Simulation summary

formula & space group & theory & result \\
\hline
Li6NBr2Cl & I4/m & r2SCAN meta-GGA & electron mass (in the ab plane) 0.40 m_e; electron mass (along c) 0.38 m_e \\
Ba3Ga2Te6 & C2/c & r2SCAN+rVV10 & electron mass (along b) 0.50 m_e; electron mass (at 20° from [101]) 0.78 m_e; electron mass (at 20° from [10−1]) 4.0 m_e \\
Al3LaSrO7 & Cmm2, #35 & r2SCAN meta-GGA & electron mass (along a) 0.49 m_e; electron mass (along c) 0.53 m_e; electron mass (along b) 0.54 m_e \\
TaYO4 & P21/c, #14 & r2SCAN meta-GGA & electron mass (along c) 0.35 m_e; electron mass (along b) 0.81 m_e; electron mass (normal to the bc plane) 12 m_e \\
C12H12N4NiO4 & Fddd, #70 & r2SCAN+rVV10 & electron mass (along a) 2.9 m_e; electron mass (along b) 12 m_e \\
K2Rb2OAt2 & I4/mmm, #139 & r2SCAN+rVV10 & electron mass (in the ab plane) 0.30 m_e; electron mass (along c) 0.31 m_e \\
Na2RbSbF6 & R3, #146 & r2SCAN meta-GGA & electron mass (in the ab plane) 1.3 m_e; electron mass (along c) 0.65 m_e \\
LiKCN2 & P2/c, #13 & r2SCAN meta-GGA & electron mass (at 2° from c) 0.76 m_e; electron mass (at 2° from the normal to the bc plane) 0.94 m_e; electron mass (along b) 1.3 m_e \\
TiV3P6O24 & R3, #146 & r2SCAN+U & electron mass (in the ab plane) 6.1 m_e; electron mass (along c) 8.8 m_e \\
YTbNa2Se4 & P2/m, #10 & r2SCAN+rVV10 & electron mass (along b) 0.45 m_e; electron mass (at 2° from a) 0.46 m_e; electron mass (at 2° from the normal to the ab plane) 0.67 m_e \\
YSb3Te6 & P21/m, #11 & r2SCAN+rVV10 & electron mass (at 8° from a) 0.27 m_e; electron mass (along b) 0.91 m_e; electron mass (at 8° from the normal to the ab plane) 0.93 m_e \\
TiLi2Cs2O4 & P-1, #2 & r2SCAN meta-GGA & electron mass (at 23° from [110]) 0.52 m_e; electron mass (at 16° from [1−1−1]) 0.76 m_e; electron mass (at 4° from [1−11]) 1.0 m_e \\
K3Ba2NpS6 & C2/m & r2SCAN+rVV10 & electron mass (along a) 2.4 m_e \\
SnMnK2Te4 & I-42m, #121 & r2SCAN+rVV10 & electron mass (in the ab plane) 0.42 m_e; electron mass (along c) 0.47 m_e \\
Bi3ScCr2O12 & C2/c & r2SCAN meta-GGA & electron mass (at 3° from the normal to the ab plane) 1.9 m_e; electron mass (at 3° from a) 2.8 m_e; electron mass (along b) 3.6 m_e \\
Al2HgTe3S & P1, #1 & r2SCAN+rVV10 & electron mass (at 13° from [110]) 0.19 m_e; electron mass (at 16° from [1−10]) 0.22 m_e; electron mass (at 11° from the normal to the ab plane) 0.34 m_e \\